Calculated properties

Q: What does PET-OMat-S (machine-learned potential) give for a two-dimensional crystal of Cd$_2$FeCoBr$_8$?
A: The mixing energy relative to isostructural CdFeBr$_4$ and CdCoBr$_4$ sheets is -3.288 meV/atom.